crystal; symmetry; functional; lowest zone-centre optic mode frequency (negative when imaginary) [cm⁻¹]
Cs2H2S; I4/mmm; PET-OMAD-S (machine-learned potential); -244.7